DFT results

r2SCAN+rVV10 run on Ga5As3Se3 (Pmm2) finished: cell volume per atom = 23.6 A^3/atom
DFT-r2SCAN run on CaNi8Sc3(0001) surface (R3m), no spin finished: specific surface energy = 1.51 J m⁻²